PBEsol run on Lu2S3 (R-3c), +1% uniaxial strain along [11-20] (remark: doubtful) finished: mean electron mass = 0.85 electron masses
GLLB-SC run on Li₆TeO₆ (lithium orthotellurate) (R3̄) finished: mean electron mass = 0.89 electron masses
revPBE+D3(BJ) run on rubidium sodium lead bromide RbNaPb₂Br₆ (P4/mmm) finished: mean electron mass = 0.18 electron masses
PBE+D3(BJ) run on Ge₃Si₃N₈ (Imm2), +2.25% [100] uniaxial strain, lateral dimensions fixed finished: mean electron mass = 0.37 electron masses